Computed values

According to r2SCAN+D3(BJ), Hf2VSe6 (C2/m) has a near-Fermi-level density of states (DOS, window half-width ≈ 0.2 eV) of 0.370 states/eV per atom, a spin polarization near the Fermi level of 69.10 % and a largest local spin magnetic moment μ_spin of 1.393 μB.
According to SCAN, Zr3Se5Te (R3) (ε_biax = -3% in the (0001) plane) has a near-Fermi-level density of states (DOS, window half-width ≈ 0.2 eV) of 0.061 states/eV per atom.